Calculated properties

DFT (PBEsol) predicts that hexagonal WC (space group P-6m2) has a heat of formation of -0.2 eV per atom. When it is measured, the formation enthalpy is -9.1 kcal/mol (hexagonal). r2SCAN+rVV10 gives WTa4Sb3As (space group Cm, no. 8) a heat of formation of -0.2 eV per atom.